Calculated properties

- orthorhombic Ti2MoSn (Cmcm): PBEsol formation energy -0.39 eV per atom
- triclinic Ag2HgSnS2TeSe (P1): HSE06 formation energy -0.30 eV per atom
- tetragonal Cu2CaGeTe4 (I-42m): LDA formation energy -0.35 eV per atom
- rhombohedral TlTaF6 (R-3): rev-vdW-DF2 formation energy -3.02 eV per atom
- triclinic Lu3CuO6 (P-1): r2SCAN formation energy -3.06 eV per atom
- monoclinic CuAgN2C2O2 (C2/m): r2SCAN+D3(BJ) formation energy 0.34 eV per atom
- monoclinic Ba3Pd3Zn3GaSi2 (Cm): N12 formation energy -0.44 eV per atom
- tetragonal CaMg2Ga2 (I4/mmm): LAK (remark: doubtful: it includes the strain energy of another functional's geometry) formation energy -0.30 eV per atom